PBEsol on r2SCAN+rVV10 geometries gives a free-standing (101) film of 8 cation layers cut from polar orthorhombic (Pca21) HfO2 (polar axis c, with 3 H2O taken up on each face per 36 Å² cell) (remark: the same calculation in r2SCAN+rVV10 missed its lab check; includes the effect of the field from its faces' net charge; it may have no barrier to the lower form; only metastable) a reaction energy per H2O taken up by the bare film (negative if exothermic) of -1.434 eV.
rev-vdW-DF2//r2SCAN+rVV10 predicts that the reaction N-H* + SiMe3(NMe2) → N-SiMe2(NMe2)* + CH4 (first ligand exchange) on β-Si3N4(0001) with 6.0 surface NH2 and 6.0 surface NH species per square nanometre (1.50 nm² cell) (remark: r2SCAN+rVV10 missed its lab check on barriers) has an activation barrier from the adsorbed state of 2.47 eV, a transition-state energy relative to the separated reactants of 1.97 eV, a reverse reaction barrier relative to the adsorbed product state of 2.98 eV and an overall kinetic barrier for reaction and desorption (largest cumulative climb between any state and a later one) of 2.47 eV.
PBEsol (partly with r2SCAN force constants) + T-matrix and Boltzmann transport predicts that tin on the gallium site in gallium mononitride (charge +1, no free-carrier scattering, 1e20 defects/cm³, averaged over directions) (remark: the same calculation in r2SCAN missed its lab check on dopants that give free carriers) has a phonon thermal conductivity at room temperature with the defect's mass mismatch but unchanged force constants of 158 W/(m·K).
r2SCAN gives an N dangling bond (backed by two Si) with added H near the interface of SiO2 on Si3N4 (5.1 Å into the amorphous Si3N4 from interface 1) (remark: one site in one model; a lower structure may be missing; not checked against measurements) a binding energy with respect to atomic H (positive = exothermic binding), q = 0 → 0 of 4.64 eV, an Eb(H) at EF = EV of a-Si3N4 (vs. free H atom, Eb > 0 means bound) of 4.64 eV, a binding energy of H relative to a free H atom (positive if bound), Fermi level at midgap of amorphous Si3N4 of 3.60 eV and an energy released on binding a free H atom, with the Fermi level at the conduction-band minimum of amorphous Si3N4 of 1.26 eV.
scalar-relativistic r2SCAN gives a single gas-phase pair of neutral Mo and Xe atoms (lowest electronic state found, the interaction energy over the bare nuclei's repulsion) (remark: not checked against measurements) a screening function χ at an internuclear separation of 2.4 Å of 0.000123, a screening function χ at an internuclear separation of 2.6 Å of 6.4e-05, a screening function χ at an internuclear separation of 2.8 Å of 3.27e-05, a screening function χ at an internuclear separation of 3 Å of 1.59e-05, a screening function χ at an internuclear separation of 3.25 Å of 5.28e-06 and a screening function χ at an internuclear separation of 3.5 Å of 2.87e-07.
r2SCAN + T-matrix and Boltzmann transport gives nitrogen on the oxygen site in monoclinic gallium sesquioxide (threefold (two tetrahedral Ga neighbors) O site, neutral, 1 unpaired electron, 1e20 defects/cm³) (remark: this method missed its lab check; leaves out scattering by the defect's spin or reorientation; the longest shear waves are probably too slow) a mean inverse phonon lifetime at 1 THz from defect-induced force-constant changes alone of 0.024 ns⁻¹.
RPBE//rev-vdW-DF2 gives SiCl3I* dissociation to SiCl2I* + Cl* on Si-terminated PtSi(011) (cell axes ordered b < a < c) (remark: further bonds break past the saddle) an apparent activation barrier, referenced to the gas-phase reactant of 0.89 eV.
scalar-relativistic Hartree-Fock predicts that a single gas-phase pair of neutral Mn and As atoms (lowest electronic state found, relative to the separate atoms) (remark: not checked against measurements) has an interaction potential at an internuclear distance of 2 Å of 1.973 eV and an interaction potential at an internuclear distance of 2.2 Å of 0.539 eV.
r2SCAN gives interstitial O in amorphous In-Zn oxide (In:Zn = 2:1) (at a site where it rests at charge 0 as a peroxide ion, with O bonded to In at 2.17 Å, In at 2.18 Å, and O bonded to In at 2.14 Å, In at 2.26 Å) (remark: a learned potential made the glass; not checked against measurements, and a related check on crystals missed; a single hole may be bound too weakly; one site in one model) an effective U parameter (correlation energy) of -0.20 eV.
r2SCAN molecular dynamics gives one impact of a neutral 12 eV H atom on bare Si(100), with buckled dimers (p(2×2)) (incident along the normal, aimed at a point 0.1 Å from the middle of the widest gap between the top atoms, on a line that passes 2.00 Å from Si 1.4 Å below the top and 0.10 Å from Si 2.7 Å below the top, slab at 0 K, depths below the host's highest atom, negative above it) (remark: one trajectory, not a mean) a potential energy gained by the system at time 59.5 fs of 1.10 eV.
ωB97M-V/C-PCM//B3LYP-D4 gives the aqueous reaction Si(NH2)2(OSiH3)(NHSiH3) + H3PO4 → SiH3(NH2) + Si(NH2)2(OSiH3)(OP(O)(OH)2) (undissociated molecules at 1 mol/L in pure water, no explicit solvent) (remark: checked against only a few measurements) a reaction free energy at 25 °C of -49.7 kJ mol⁻¹.
HSE06 on r2SCAN geometries predicts that a Ga atom (bonded to 4 O; 3.67 Å from the defect) at interstitial H (charge +1; as a hydroxyl; nearest metals Zn at 2.4 Å, In at 2.6 Å, In at 2.7 Å, Ga at 2.9 Å and In at 3.4 Å) in reduced-density amorphous InGaZnO4 (ρ = 5.53 g cm⁻³) (remark: such values missed their lab check; a learned potential made the glass; includes a lasting rearrangement of the glass) has a nuclear quadrupole coupling constant C_Q of ⁷¹Ga of 10.9 MHz.
r2SCAN+rVV10 predicts that Sn-doped polar orthorhombic HfO2 (Pca2₁) with Sn on 6.25% of cation sites (stress-free, one quasi-random Hf30Sn2O64 cell, uniform polarization reversal with oxygen crossing the cation planes, through Pbcm) has a transition-state volume per cation of 32.29 Å³ and a calculated band gap (at the transition state) of 4.50 eV.
LAK on r2SCAN geometries predicts that a metal with a share of the trapped electrons at an O vacancy (charge 0) in amorphous oxide of In and Ga in the atomic ratio 1:2 (remark: such values missed their lab check; a learned potential made the glass) has an absolute ⁷¹Ga C_Q (mean of 9 sites where that metal is Ga) of 19.6 MHz, a lowest absolute value of e²qQ/h (C_Q) for ⁷¹Ga among 9 such sites occupied by gallium of 10.2 MHz, a largest absolute ⁷¹Ga NQCC (C_Q) across 9 sites where that atom is Ga of 28.6 MHz and a 1σ scatter in the magnitude of C_Q(⁷¹Ga) over 9 sites occupied by Ga of 5.2 MHz.
scalar-relativistic CCSD(T) predicts that a single gas-phase pair of neutral Si and Ti atoms (lowest electronic state found, relative to the separate atoms) (remark: not checked against measurements; less sure, as one determinant describes the pair poorly) has an interaction potential at an internuclear distance of 0.9 Å of 113.6 eV.
LAK + Boltzmann transport with a constant relaxation time predicts that orthorhombic Ba-Ru-Sn compound BaRu3Sn6 (space group Cmcm) (r2SCAN structure, axes c < a < b) (remark: the same calculation in r2SCAN missed its lab check on Hall coefficients for a constant mean free path; so anisotropic that a polycrystal's value can lie far from the mean) has an ordinary RH (B ∥ a, B → 0, 295 K) of -20.7 ×10⁻¹⁰ m³/C, an ordinary RH at 295 K (H ∥ b, low-field limit, negative if electron-like) of 9.44 ×10⁻¹⁰ m³/C, an ordinary Hall coefficient R0 in the low-field limit (T = 295 K, H ∥ c, negative for electrons) of 28.0 ×10⁻¹⁰ m³/C and an ordinary ⟨RH⟩ (295 K, B → 0, orientation average) of 5.60 ×10⁻¹⁰ m³/C.